Within r2SCAN-D4//ωB97X-D3(BJ), the gas-phase dissociative ionization e⁻ + AlH2(NEtMe2) → AlH2 + NEtMe2⁺ + 2 e⁻ (remark: not checked against measurements) is found to have a thermochemical onset at 0 K of 8.56 eV.

the gas-phase dissociative electron attachment e⁻ + InMe(OMe) → InMe⁻ + OCH3 was studied in B2GP-PLYP-D3(BJ)//ωB97X-D3(BJ) (remark: not checked against measurements), where its thermochemical onset at 0 K equals 1.74 eV.

the gas-phase dissociative ionization e⁻ + ZrCl3(OSiMe3) → ZrCl2(OSiMe3)⁺ (rearranged) + Cl + 2 e⁻ was studied in ωB97M-V//ωB97X-D3(BJ) (remark: not checked against measurements), where its thermochemical onset at 0 K equals 11.69 eV.

dissociative electron ionisation of an isolated SbF4 molecule giving neutral SbF3, F⁺ and 2 outgoing electrons was studied in r2SCAN-D4//ωB97X-D3(BJ) (remark: not checked against measurements), where its thermochemical onset at 0 K equals 19.41 eV.

the gas-phase dissociative electron attachment e⁻ + MoO2(Me-amd) → MoO(Me-amd) + O⁻ (Me-amd: N,N'-dimethylacetamidinato) was studied in r2SCAN-D4//ωB97X-D3(BJ) (remark: not checked against measurements), where its thermochemical onset at 0 K equals 5.57 eV.

Within B2GP-PLYP-D3(BJ)//ωB97X-D3(BJ), the gas-phase dissociative ionization e⁻ + IrCl3 → IrCl2 + Cl⁺ + 2 e⁻ (remark: not checked against measurements) is found to have a thermochemical onset at 0 K of 15.38 eV.

dissociative electron attachment to gas-phase POCl3 yielding Cl⁻ and POCl2 was studied in PBE0-D3(BJ)//ωB97X-D3(BJ) (remark: not checked against measurements), where its thermochemical onset at 0 K equals 0.10 eV.

Within PBE0-D3(BJ)//ωB97X-D3(BJ), the process ZrBr(g) + e⁻ → Zr⁺(g) + Br(g) + 2e⁻ (remark: not checked against measurements; includes a large, rough spin-orbit shift; a ground state's spin is unsure; an atom's spin-orbit lowering may be too small) is found to have a thermochemical onset at 0 K of 10.70 eV.

the gas-phase dissociative ionization e⁻ + NbCl4(NHMe) → NbCl4⁺ + NHMe + 2 e⁻ was studied in PBE0-D3(BJ)//ωB97X-D3(BJ) (remark: not checked against measurements), where its thermochemical onset at 0 K equals 10.31 eV.

Within ωB97M-V//ωB97X-D3(BJ), the gas-phase dissociative ionization e⁻ + SiH3(iBu) → SiH2(iBu)⁺ + H + 2 e⁻ (remark: not checked against measurements) is found to have a thermochemical onset at 0 K of 10.58 eV.

Within r2SCAN-D4//ωB97X-D3(BJ), dissociative electron attachment to gas-phase GaCl(NH3) producing GaCl⁻ and NH3 (remark: not checked against measurements) is found to have a thermochemical onset at 0 K of 0.10 eV.

Within ωB97M-V//ωB97X-D3(BJ), electron-impact cracking of Ru(O2CH)3 gas to Ru(O2CH)2⁺ + O2CH + 2e⁻ (remark: not checked against measurements) is found to have a thermochemical onset at 0 K of 12.02 eV.